DFT-PBE gives K$_{2}$Rb$_{2}$SeS$_{4}$ (space group Cmm2) an energy of mixing from Rb4SeS4 and K4SeS4 in the P-43m structure of 3.178 meV/atom.
MACE-MPA-0 (machine-learned potential) predicts that Rb$_{3}$KSeS$_{4}$ (space group R3m) (remark: doubtful: the cell and its end members may not have kept one structure) has an energy of mixing from Rb4SeS4 and K4SeS4 in the P-43m structure of 1.686 meV/atom.